First-principles data

## Si(111) with one H atom bonded to every first-layer Si atom, reaction Si-H* + SiMe3(NMe2) → Si-SiMe3* + HNMe2 (ligand exchange on a hydrogen-ended surface), surface cell area 1.15 nm²
r2SCAN+rVV10 results
remark: not checked against measurements
adsorption energy before reaction (negative if bound): -0.38 eV
reaction energy (from the separated reactants to the separated products): 0.18 eV
reaction energy (from the separated reactants to the adsorbed products, before desorption): -0.15 eV
desorption energy of the gaseous product: 0.33 eV

## amorphous SiO2 slab with an areal density of 4.1 OH per nm², etch step (*O)SiF3 + HF(g) → *OH + SiF4(g) (HF breaking the last Si-O back bond; once the site has reacted with 2 HF), reactant-state bonds at one Si centre: r(Si–F) = 1.56/1.57/1.57 Å, r(Si–O) = 1.60 Å, cell area = 1.45 nm²
HSE06-D3(BJ)//r2SCAN+rVV10 results
remark: not checked against measurements; one patch of a glass that a learned potential made; one site of one small amorphous model; the surface is metastable, as it has a lower form
adsorption energy before reaction (negative if bound): -0.51 eV
reaction energy (from the separated reactants to the separated products): 0.03 eV
reaction energy (from the separated reactants to the separated products, at the best site found): -0.16 eV
reaction energy (from the separated reactants to the adsorbed products, before desorption): -0.35 eV